| Formula | Space group | Case | Theory | Result |
|---|---|---|---|---|
| InGaSTe$_{2}$ | Cc | -1.5% biaxial strain in the (001) plane | LDA | energy relative to the unstrained structure 3.183 meV per atom; direction-averaged in-plane stress σ$_{ip}$ (positive for tension) -1.228 GPa |
| Na$_{2}$HgSiS$_{4}$ | I$\bar{4}$2m | -4.5% uniaxial strain along [110], other dimensions held | PET-OMAD-S (machine-learned potential) | energy relative to the unstrained structure 11.32 meV per atom; uniaxial stress σ (positive in tension) -3.433 GPa |
| BeNaAgSiSe$_{4}$ | I$\bar{4}$ | -1.6% uniaxial strain along [110] | r²SCAN | energy relative to the unstrained structure 0.485 meV per atom; uniaxial stress σ (positive in tension) -0.433 GPa |
| B$_{4}$P$_{3}$Sb | Amm2 | -0.75% uniaxial strain along [100] | PBEsol | energy relative to the unstrained structure 0.754 meV per atom; uniaxial stress σ (positive in tension) -2.445 GPa |
| Cu | Fm-3m | +2% uniaxial strain along [110] | GFN1-xTB (tight binding) | energy relative to the unstrained structure 1.100 meV per atom; uniaxial stress σ (positive in tension) 1.179 GPa |
| Sc$_{3}$In$_{2}$GaN$_{6}$ | P3m1 | +2.25% shear strain between [1-100] and [0001] | optPBE-vdW | energy relative to the unstrained structure 1.099 meV per atom; shearing stress (τ) 1.054 GPa |
| Ag5BrI4 | I4/mmm | +2% biaxial strain in the (110) plane | optB88-vdW | energy relative to the unstrained structure 3.860 meV per atom; direction-averaged in-plane stress σ$_{ip}$ (positive for tension) 1.074 GPa |
| MgCd$_{2}$O$_{3}$ | P$\bar{3}$m1 | +1.5% biaxial strain in the (0001) plane | N12 | energy relative to the unstrained structure 3.484 meV per atom; direction-averaged in-plane stress σ$_{ip}$ (positive for tension) 3.390 GPa |